Calculated properties

Compound; Symmetry; System; Theory; Remark; Result
gas-phase reaction Si(nPr)(OMe)3 + HF → Si(nPr)F(OMe)2 + MeOH; -; -; PBE0-D3(BJ); "not checked against measurements; the barrier from the reactants' complex may be much higher"; "activation enthalpy at 298 K (one step, from separated reactants) 47.1 kJ/mol; activation entropy at 298 K and 1 bar (one step, from separated reactants) -166 J/(mol K)"
NH3 adsorbate layer on the mixed Mo–Si termination of tetragonal MoSi2(110); -; supercell area of 1.25 nm²; harmonic free energies on optB88-vdW//rev-vdW-DF2; "not checked against measurements; rough, and ignores reactions"; "equilibrium coverage (200 °C, under 10 Pa of NH3) 0.8 per nm²; equilibrium coverage (300 °C, under 10 Pa of NH3) 0.0 per nm²; equilibrium coverage (400 °C, under 10 Pa of NH3) 0.0 per nm²"
Ru(0001) surface with a monolayer of hydrogen adsorbed at fcc hollow sites; -; P atom (bonded to 3 H, and to Ru of the surface) of intact adsorbed PH3, adsorption density 0.99 nm⁻²; r²SCAN ΔSCF on r²SCAN+rVV10 geometries; not checked against measurements; "core-level P 2p3/2 binding-energy shift (relative to P bonded to 3 H in gaseous PH3, after adding the adsorbate-free surface's work function) -0.93 eV; initial-state part of the P 2p3/2 shift (relative to P bonded to 3 H in gaseous PH3, after adding the adsorbate-free surface's work function) 2.30 eV; final-state (screening) part of the P 2p3/2 shift (relative to P bonded to 3 H in gaseous PH3, after adding the adsorbate-free surface's work function) -3.23 eV"
vacancy-compensated Be-doped Pca2₁ ZrO2, Be on 3.12% of cation sites and vacancies on 1.56% of O sites; -; (001) film, in-plane biaxial strain -2%, a single quasi-random Zr31BeO63 configuration; DFT (PBEsol); not checked against measurements; "mean static permittivity (at fixed strain) 25.5; static permittivity normal to the film (at fixed strain) 29.2; mean optical permittivity 5.43; static permittivity along the long axis a (at fixed strain) 21.1; static permittivity along b (at fixed strain) 26.0; static permittivity along the polar axis c (at fixed strain) 29.2"
rutile TiO2 with 2 Y for Ti and 1 O vacancy in 8 formula units; -; lowest arrangement found, (110) film at -2% biaxial strain, space group P1; DFT-LDA; "not checked against measurements; for one orientation of the dopants"; "strain energy relative to the stress-free cell 34.3 meV per formula unit; mean in-plane stress (positive if tensile) -6.4 GPa"
a-Ga2O3; -; O atom (bonded to 3 Ga at 1.86 to 2.09 Å), melt-quench model no. 1, without defects; DFT (r2SCAN); "such values missed their lab check; a learned potential made the glass; the sign means little, as η is near 1"; "quadrupole coupling C_Q of ¹⁷O -4.81 MHz; field-gradient asymmetry η 0.92"
a-InGaZnO4; -; "O atom (bonded to 2 In and 2 Ga; 2.95 Å from the defect) at an O vacancy (charge +2; the missing O was bonded to 2 In, 1 Ga and 1 Zn; nearest metals Ga at 2.2 Å, Zn at 2.4 Å, In at 2.4 Å, In at 3.0 Å and Zn at 3.4 Å)"; DFT (r2SCAN); "such values missed their lab check; a learned potential made the glass; the sign means little, as η is near 1"; "quadrupole coupling C_Q of ¹⁷O -3.75 MHz; field-gradient asymmetry η 1"
8-cation-layer unsupported (001) slab of anatase TiO2 (space group I41/amd); -; unpassivated; PBEsol on r²SCAN+rVV10 geometries; not checked against measurements; "surface energy (mean of both faces) 1.1 J/m2; magnitude of the difference between its faces' vacuum levels 0.00 eV"
W_2/4H-SiC(0001) with each topmost Si atom capped by one H; -; minimum-energy geometry found, adsorbate–surface reaction allowed; rev-vdW-DF2; "the same calculation in r2SCAN+rVV10 missed its lab check; it reacts with the surface, and a lower structure may well be missing"; "binding energy per atom against isolated adatoms (positive if bound) 1.60 eV; energy per atom relative to the bulk metal 3.80 eV; binding energy per atom against free atoms (positive if bound) 4.93 eV"
Mo self-diffusion along the Σ5 (210)[001] symmetric tilt grain boundary in bcc Mo; -; -; RPBE; "the same calculation in r2SCAN missed its lab check; may depend on the cell's width"; "migration barrier of the Mo vacancy (along [001]) 0.24 eV; migration barrier of the Mo vacancy (along [1-20]) 1.54 eV; migration barrier of the Mo self-interstitial (along [001]) 0.32 eV; migration barrier of the Mo self-interstitial (along [1-20]) 1.16 eV"
aqueous cleavage of the Si-Sb bond of SiH2(OH)-SbH2 (a cluster model of antimony-doped silicon) by F⁻; -; associative attack at 1 molar etchant, with 3 more water molecules included explicitly; B3LYP-D4/C-PCM; this method missed its lab check; Gibbs energy rise at 25 °C (between the two points that set ωB97M-V's barrier) 53.7 kJ/mol
a-In-Ga-O (cation ratio In:Ga = 1:2); -; "O atom (bonded to 3 Ga; 3.00 Å from the defect) at an O vacancy holding two H (charge +2; as one H on metal and a hydroxyl; the missing O was bonded to 1 In and 2 Ga; nearest metals Ga at 1.8 Å, In at 2.1 Å, Ga at 2.2 Å, In at 3.3 Å and Ga at 3.6 Å)"; DFT (r2SCAN); "such values missed their lab check; a learned potential made the glass; the structure isn't a minimum in HSE06"; "quadrupole coupling C_Q of ¹⁷O 6.68 MHz; field-gradient asymmetry η 0.29"
amorphous In-Ga-Zn-O (In:Ga:Zn = 1:3:2); -; "O atom (bonded to 3 Ga; 2.75 Å from the defect) at an O vacancy holding two H (charge +2; as one H on metal and a hydroxyl; the missing O was bonded to 1 Ga and 3 Zn; nearest metals Ga at 1.7 Å, Zn at 2.1 Å, Zn at 2.2 Å, Zn at 2.7 Å and Ga at 3.0 Å)"; LAK on r²SCAN geometries; "such values missed their lab check; a learned potential made the glass; includes a lasting rearrangement of the glass"; quadrupole coupling C_Q of ¹⁷O 4.90 MHz
free pair of neutral cobalt and antimony atoms; -; lowest potential curve found, separated-atom asymptote set to zero; scalar-relativistic LDA; not checked against measurements; "interaction energy (1.3 Å apart) 36.71 eV; interaction energy (1.4 Å apart) 22.06 eV; interaction energy (1.5 Å apart) 12.33 eV; interaction energy (1.6 Å apart) 6.111 eV; interaction energy (1.8 Å apart) -0.281 eV; interaction energy (2 Å apart) -2.572 eV"
stepped Si(001)-2x1:H surface, SB steps, rebonded edge structure; -; reaction SiCl2(g) + H* → SiHCl2* (insertion in a surface bond) at a surface Si atom that is rebonded to a step, 4.73 nm² supercell; r²SCAN+rVV10; not checked against measurements; "activation barrier (from the adsorbed state) 0.62 eV; transition-state energy (relative to the separated reactants) -0.09 eV; reverse barrier 1.99 eV; overall barrier (largest rise from any state to a later one) 0.62 eV"
otherwise H-covered Ge(110); -; band of the wag of SiH2 bonded to Ge and Si (one mode per cell) at the reacting site after the step Si2H6(g) → Si2H5* + H* (at two bonded surface atoms (bare Ge and bare Ge)), 1.4 nm² cell; rev-vdW-DF2; the product may have lower forms; harmonic wavenumber 689 cm-1
gas-phase release of a singly charged hydrogen cation from In(O)H⁺ to form InO; -; -; ωB97M-V//ωB97X-D3(BJ); "not checked against measurements; unsure, as CCSD(T) disagrees"; dissociation energy at 0 K 6.93 eV
gallium nitride; P6_3mc; chromium on the gallium sublattice at a threading mixed dislocation with b = 1/3⟨11-23⟩, b = 1/3⟨11-23⟩, line direction [0001], slip plane (1-100), lowest-energy core found, one defect every 10.4 Å along the line; HSE06 on r²SCAN geometries; "the same calculation in r2SCAN missed its lab check in Si; may not be converged with the cell's size; the clean core glided as it trapped holes"; "binding energy to the dislocation (positive if they attract, Fermi level 1 eV above the valence band) 1.57 eV; binding energy to the dislocation (positive if they attract, Fermi level 2.79 eV above the valence band) 1.61 eV"
a-Ga-Zn-O (cation ratio Ga:Zn = 1:5); -; "O atom (bonded to 2 Ga and 1 Zn; 3.72 Å from the defect) at an O vacancy (charge +2; the missing O was bonded to 4 Zn; nearest metals Zn at 2.3 Å, Zn at 2.7 Å, Zn at 2.8 Å, Zn at 3.4 Å and Zn at 3.7 Å)"; LAK on r²SCAN geometries; "such values missed their lab check; a learned potential made the glass"; quadrupole coupling C_Q of ¹⁷O 4.82 MHz
ferroelectric orthorhombic hafnium oxide; -; Ti atom occupying a Hf lattice site (Ti_Hf), spin magnetic moments of 1 and 0 μB in charge states +1 and 0, respectively; HISS; "the same atoms are lower as another defect; such values missed their lab check"; "relaxation energy (charge +1, from the geometry of charge 0) 1.37 eV; Huang Rhys factor (charge +1, from the geometry of charge 0) 41; effective phonon energy (charge +1, along the +1/0 configuration coordinate) 28 meV; relaxation energy (charge 0, from the geometry of charge +1) 1.47 eV; Huang Rhys factor (charge 0, from the geometry of charge +1) 43; effective phonon energy (charge 0, along the +1/0 configuration coordinate) 30 meV"
gas-phase ion-pair formation e⁻ + HfF4(SMe2) → HfF3(SMe2)⁺ + F⁻ + e⁻; -; -; B2GP-PLYP-D3(BJ)//ωB97X-D3(BJ); not checked against measurements; thermochemical threshold energy at 0 K 9.29 eV
gaseous La(SH)2; -; name: bis(sulfanyl)lanthanum; binary-encounter-Bethe (BEB) theory on Hartree-Fock orbitals with an ωB97M-V threshold; "not checked against measurements; Hartree-Fock's electronic state may differ from DFT's"; "total electron-impact ionization cross section at 8 eV 1.09 Å²; total electron-impact ionization cross section at 10 eV 1.92 Å²; total electron-impact ionization cross section at 12 eV 3.76 Å²; total electron-impact ionization cross section at 15 eV 6.36 Å²; total electron-impact ionization cross section at 20 eV 9.75 Å²; total electron-impact ionization cross section at 30 eV 13.2 Å²"
the gas-phase dissociation WF2Cl4⁺ → WFCl4 + F⁺; -; -; ωB97M-V//ωB97X-D3(BJ); not checked against measurements; dissociation energy at 0 K 10.75 eV
H2SO4-aided aqueous reaction of water with the SiO2 model cluster Si(OH)3-OSi(OH)3 that breaks the Si–O bond; -; reactants plus 3 explicit H2O, preformed etchant complex conc. 1 M, associative mechanism; ωB97M-V/C-PCM//B3LYP-D4; this method missed its lab check; "Gibbs energy barrier at 25 °C (largest rise from the reactants or any minimum reached first) 64.9 kJ/mol; log10 of the Eyring rate per bond in s⁻¹ (25 °C, 1 mol/L of preassociated etchant) 1.4"